DFT (r2SCAN) predicts that HfAlF7 (Cmme, No. 67) (temperature: 300) has a κL along the highest-κ direction at 300 K (r2SCAN, BTE) of 9.60 W m-1 K-1, an isotope-pure κph at T = 300 K, averaged over directions (BTE, r2SCAN) of 6.67 W m-1 K-1, a 4-phonon to total scattering rate ratio for heat-carrying modes (phonon BTE, r2SCAN, 300 K) of 15 % and a mean free path above which phonons carry half of the heat at 300 K (Boltzmann transport, r²SCAN) of 13.0 nm. DFT (r2SCAN) predicts that half-Heusler yttrium platinum antimonide (temperature: 300) has a κL along the highest-κ direction at 300 K (r2SCAN, BTE) of 4.18 W m-1 K-1, an isotope-pure κph at T = 300 K, averaged over directions (BTE, r2SCAN) of 4.19 W m-1 K-1, a 4-phonon to total scattering rate ratio for heat-carrying modes (phonon BTE, r2SCAN, 300 K) of 7 % and a mean free path above which phonons carry half of the heat at 300 K (Boltzmann transport, r²SCAN) of 32.6 nm. DFT (r2SCAN) predicts that In3NaO2F6 (P-3m1, No. 164) has a κL along the highest-κ direction at 300 K (r2SCAN, BTE) of 6.53 W m-1 K-1, a mean free path above which phonons carry half of the heat at 300 K (Boltzmann transport, r²SCAN) of 19.2 nm, an isotope-pure κph at T = 300 K, averaged over directions (BTE, r2SCAN) of 4.76 W m-1 K-1 and a 4-phonon to total scattering rate ratio for heat-carrying modes (phonon BTE, r2SCAN, 300 K) of 14 %. DFT (r2SCAN) predicts that AuLaO3 (Pnma, No. 62) (temperature: 300) has a κL along the highest-κ direction at 300 K (r2SCAN, BTE) of 6.66 W m-1 K-1, a lowest directional κL at 300 K (r2SCAN) of 2.06 W m-1 K-1, a maximum-to-minimum directional phonon thermal conductivity ratio at 300 K from the r²SCAN functional of 3.2, an isotope-pure κph at T = 300 K, averaged over directions (BTE, r2SCAN) of 4.43 W m-1 K-1, a r2SCAN average phonon linewidth-to-frequency ratio at 300 K of 2.0 % and a Wigner coherence term as a fraction of the total lattice thermal conductivity at 300 K (r2SCAN, Boltzmann transport) of 6 %. r2SCAN+rVV10 predicts that La4AsO4I (P4/mmm) (temperature: 300) has a κL along the highest-κ direction at 300 K (r2SCAN, BTE) of 5.99 W m-1 K-1, a lattice thermal conductivity along the least conductive direction at 300 K (dispersion-corrected r2SCAN) of 1.19 W m-1 K-1, a r2SCAN+rVV10 anisotropy ratio (max/min) of the lattice thermal conductivity at 300 K of 5.0, an isotope-pure κph at T = 300 K, averaged over directions (BTE, r2SCAN) of 4.39 W m-1 K-1, a mode-averaged phonon linewidth normalized by frequency at 300 K in r2SCAN with van der Waals corrections of 2.0 % and a Wigner coherence term as a fraction of the total lattice thermal conductivity at 300 K (r2SCAN, Boltzmann transport) of 3 %. DFT (r2SCAN) gives NaIO3 (Pnma) (temperature: 300) a κL along the highest-κ direction at 300 K (r2SCAN, BTE) of 1.71 W m-1 K-1, an isotope-pure κph at T = 300 K, averaged over directions (BTE, r2SCAN) of 1.56 W m-1 K-1, a 4-phonon to total scattering rate ratio for heat-carrying modes (phonon BTE, r2SCAN, 300 K) of 15 % and a mean free path above which phonons carry half of the heat at 300 K (Boltzmann transport, r²SCAN) of 7.2 nm. DFT (r2SCAN) gives Th2O(PO4)2 (Cmce) (temperature: 300) a κL along the highest-κ direction at 300 K (r2SCAN, BTE) of 3.52 W m-1 K-1, an isotope-pure κph at T = 300 K, averaged over directions (BTE, r2SCAN) of 2.56 W m-1 K-1, a 4-phonon to total scattering rate ratio for heat-carrying modes (phonon BTE, r2SCAN, 300 K) of 22 % and a mean free path above which phonons carry half of the heat at 300 K (Boltzmann transport, r²SCAN) of 21.6 nm. DFT (r2SCAN) predicts that delafossite CoCuO2 (temperature: 300) has a κL along the highest-κ direction at 300 K (r2SCAN, BTE) of 113.55 W m-1 K-1, a lowest directional κL at 300 K (r2SCAN) of 108.9 W m-1 K-1, a max-to-min anisotropy ratio of the phonon thermal conductivity at 300 K from r²SCAN BTE calculations of 1.04, an isotope-pure κph at T = 300 K, averaged over directions (BTE, r2SCAN) of 113.11 W m-1 K-1, a r2SCAN BTE mode-averaged phonon linewidth normalized by frequency at 300 K of 1.3 % and a Wigner coherence term as a fraction of the total lattice thermal conductivity at 300 K (r2SCAN, Boltzmann transport) of 0.0 %. DFT (r2SCAN) predicts that BiSnCs2As (C2/m, No. 12) (temperature: 300) has a κL along the highest-κ direction at 300 K (r2SCAN, BTE) of 0.46 W m-1 K-1, an isotope-pure κph at T = 300 K, averaged over directions (BTE, r2SCAN) of 0.31 W m-1 K-1, a 4-phonon to total scattering rate ratio for heat-carrying modes (phonon BTE, r2SCAN, 300 K) of 21 % and a mean free path above which phonons carry half of the heat at 300 K (Boltzmann transport, r²SCAN) of 6.1 nm. DFT (r2SCAN) predicts that RaTe2O5 (P212121, No. 19) (temperature: 300) has a κL along the highest-κ direction at 300 K (r2SCAN, BTE) of 0.90 W m-1 K-1, an isotope-pure κph at T = 300 K, averaged over directions (BTE, r2SCAN) of 0.77 W m-1 K-1, a 4-phonon to total scattering rate ratio for heat-carrying modes (phonon BTE, r2SCAN, 300 K) of 15 % and a mean free path above which phonons carry half of the heat at 300 K (Boltzmann transport, r²SCAN) of 8.2 nm. r2SCAN+rVV10 gives Bi2SrS4 (Pnma, No. 62) (temperature: 300) a κL along the highest-κ direction at 300 K (r2SCAN, BTE) of 1.41 W m-1 K-1, an isotope-pure κph at T = 300 K, averaged over directions (BTE, r2SCAN) of 0.91 W m-1 K-1, a 4-phonon to total scattering rate ratio for heat-carrying modes (phonon BTE, r2SCAN, 300 K) of 15 %, a mean free path above which phonons carry half of the heat at 300 K (Boltzmann transport, r²SCAN) of 6.6 nm, a κph,a (300 K, r2SCAN BTE) of 0.63 W m-1 K-1 and a lattice thermal conductivity along the b axis at 300 K (BTE, r2SCAN) of 1.41 W m-1 K-1. DFT (r2SCAN) predicts that SrBa2TeO6 (C2/m, No. 12) (temperature: 300) has a κL along the highest-κ direction at 300 K (r2SCAN, BTE) of 1.03 W m-1 K-1, an isotope-pure κph at T = 300 K, averaged over directions (BTE, r2SCAN) of 1.01 W m-1 K-1, a 4-phonon to total scattering rate ratio for heat-carrying modes (phonon BTE, r2SCAN, 300 K) of 29 % and a mean free path above which phonons carry half of the heat at 300 K (Boltzmann transport, r²SCAN) of 1.7 nm. r2SCAN+rVV10 predicts that KSb (P212121, No. 19) (temperature: 300) has a κL along the highest-κ direction at 300 K (r2SCAN, BTE) of 0.58 W m-1 K-1, an isotope-pure κph at T = 300 K, averaged over directions (BTE, r2SCAN) of 0.40 W m-1 K-1, a mode-averaged phonon linewidth normalized by frequency at 300 K in r2SCAN with van der Waals corrections of 4.8 %, a proportion of κ_lat due to interband phonon tunnelling at 300 K (r2SCAN with vdW interactions) of 27 %, a 4-phonon to total scattering rate ratio for heat-carrying modes (phonon BTE, r2SCAN, 300 K) of 18 % and a mean free path above which phonons carry half of the heat at 300 K (Boltzmann transport, r²SCAN) of 6.9 nm. DFT (r2SCAN) predicts that half-Heusler TiPtGe (F-43m) (temperature: 300) has a κL along the highest-κ direction at 300 K (r2SCAN, BTE) of 27.10 W m-1 K-1, a smallest principal value of the lattice thermal conductivity tensor at 300 K from the Boltzmann transport equation with r²SCAN of 27.10 W m-1 K-1, a max-to-min anisotropy ratio of the phonon thermal conductivity at 300 K from r²SCAN BTE calculations of 1.00, an isotope-pure κph at T = 300 K, averaged over directions (BTE, r2SCAN) of 28.02 W m-1 K-1, a r2SCAN BTE mode-averaged phonon linewidth normalized by frequency at 300 K of 0.4 % and a Wigner coherence term as a fraction of the total lattice thermal conductivity at 300 K (r2SCAN, Boltzmann transport) of 1 %. r2SCAN+rVV10 predicts that Y2MgCBr4 (P-3m1) (temperature: 300) has a κL along the highest-κ direction at 300 K (r2SCAN, BTE) of 7.85 W m-1 K-1, an isotope-pure κph at T = 300 K, averaged over directions (BTE, r2SCAN) of 5.49 W m-1 K-1, a 4-phonon to total scattering rate ratio for heat-carrying modes (phonon BTE, r2SCAN, 300 K) of 7 % and a mean free path above which phonons carry half of the heat at 300 K (Boltzmann transport, r²SCAN) of 23.5 nm. DFT (r2SCAN) predicts that ZnMgRb4O4 (I222, No. 23) (temperature: 300) has a κL along the highest-κ direction at 300 K (r2SCAN, BTE) of 2.23 W m-1 K-1, an isotope-pure κph at T = 300 K, averaged over directions (BTE, r2SCAN) of 1.29 W m-1 K-1, a 4-phonon to total scattering rate ratio for heat-carrying modes (phonon BTE, r2SCAN, 300 K) of 18 % and a mean free path above which phonons carry half of the heat at 300 K (Boltzmann transport, r²SCAN) of 3.0 nm.